r²SCAN predicts that YPt$_{2}$B$_{2}$C (I4/mmm, No. 139) has a heat of formation of -0.72 eV per atom.